Simulation summary

* Si substituting for Ru at the Σ9 (221)[1-10] symmetric tilt grain boundary in CsCl-type RuAl, 1.25 solute atoms per nm²: DFT-r2SCAN (remark: not checked against measurements) lowest segregation energy relative to the same kind of site in bulk RuAl (negative if bound) -1.47 eV